crystal & space group & case & observed & theory & remark & result \\
\hline
F$_6$MgMnRb$_2$ & #225 & in the ferromagnetic phase & - & r2SCAN & doubtful & directional harmonic mean hole mass ⟨1/m$_h$*⟩⁻¹ 6.828 m0 \\
In6O3N2 & C2/m & - & - & r2SCAN & - & formation energy per atom -0.49 eV atom⁻¹ \\
As$_2$Ga$_2$ORb$_2$ & #12 & - & - & PBEsol+D3(BJ) & - & mean atomic volume 22.8 A^3/atom \\
Ag$_5$O$_4$SbTe & #129 & - & - & r2SCAN & - & mean atomic volume 18.0 A^3/atom \\
CoCu$_5$Ni & #8 & - & - & vdW-DF-C09 & - & net spin moment 0.19 μ_B/atom \\
Hg$_3$I$_3$Sb & #6 & - & - & LDA & doubtful: the gap is so narrow that the bands may be inverted & electron effective mass m* 0.04 m0 \\
Al$_6$CoCu$_3$Ni$_2$ & #6 & +4.5% (001) biaxial strain, out-of-plane dimension fixed & - & PET-OMat-S (machine-learned potential) & - & strain energy 44.07 meV/atom; mean in-plane stress σ$_∥$ (positive = tensile) 11.25 GPa \\
MgPbSnTe3 & P3m1 & +3% uniaxial strain along [0001] & - & PBEsol & - & computed E$_{gap}$ 0.00 eV \\
AlB2-type niobium diboride & #191 & - & - & r2SCAN & - & density of electronic states g(E) within roughly 0.2 eV on either side of the Fermi level 0.325 states/eV per atom; Fermi velocity averaged over the Fermi surface 8.587 10⁵ m/s \\
Al$_4$CuRu$_2$ & #139 & - & - & r2SCAN & - & density of electronic states g(E) within roughly 0.2 eV on either side of the Fermi level 0.407 states/eV per atom \\
Se$_4$VZn$_2$ & #82 & - & - & OFR2 & doubtful: it includes the strain energy of another functional's geometry & formation energy per atom -0.59 eV atom⁻¹ \\
CrIrTiZn & #216 & noncollinear tetrahedral spin configuration & - & PBEsol & - & density of electronic states g(E) within roughly 0.4 eV on either side of the Fermi level 0.612 states/eV per atom; largest on-site spin moment 2.525 μ_B; energy relative to the ferromagnetically initialized state 195.1 meV per Cr atom \\
selenium dioxide (SeO$_2$) & #136 & - & - & rev-vdW-DF2 & - & bulk modulus K 162 GPa \\
iridium(III) selenide (Ir$_2$Se$_3$) & #166 & - & - & r2SCAN+rVV10 & - & density of electronic states g(E) within roughly 0.2 eV on either side of the Fermi level 0.724 states/eV per atom \\
α-As2Te3 & C2/m & - & hole mass = 0.5 m_e & rev-vdW-DF2 & - & directional harmonic mean hole mass ⟨1/m$_h$*⟩⁻¹ 0.132 m0 \\
FePdS$_2$ & #187 & under 4 GPa & - & r2SCAN & - & net spin moment 0.61 μ_B/atom \\